Calculations on the transition state of the gas-phase abstraction RuCl4 + CH3 → RuCl3 + CH3Cl (doublet path) with ωB97X-D3(BJ) yield a length of the breaking Ru–Cl bond of 2.35 Å, a Mayer bond order for the Ru-Cl bond being cleaved of 0.81, a length of the forming C–Cl bond of 2.22 Å and a BO_Mayer(C–Cl) of the forming bond of 0.37.
Calculations on the transition state of the gas-phase ligand exchange RuCl4 + SiH2Cl2 → RuHCl3 + SiHCl3 (singlet path) with ωB97X-D3(BJ) yield a length of the breaking Ru–Cl bond of 2.27 Å, a Mayer bond order for the Ru-Cl bond being cleaved of 0.70, a length of the breaking Si–H bond of 1.88 Å, a Mayer bond order for the Si-H bond being cleaved of 0.28, a length of the forming Ru–H bond of 1.63 Å and a BO_Mayer(Ru–H) of the forming bond of 0.60.
Calculations on the TS of the ligand exchange RuCl₄(g) + Al(C₂H₅)₃(g) → Ru(C₂H₅)Cl₃(g) + Al(C₂H₅)₂Cl(g) (on the S = 0 spin surface) with ωB97X-V yield a length of the breaking Ru–Cl bond of 2.20 Å, a Mayer bond order for the Ru-Cl bond being cleaved of 0.97, a length of the breaking Al–C bond of 1.98 Å, a Mayer bond order for the Al-C bond being cleaved of 1.00, a length of the forming Ru–C bond of 3.42 Å and a BO_Mayer(Ru–C) of the forming bond of 0.04.